Task: estimate the TPSS result for Sr₄Ba₂N₃H₃ (space group No. 12) (remark: doubtful: it includes the strain energy of another functional's geometry).
Answer: energy of formation -0.61 eV/atom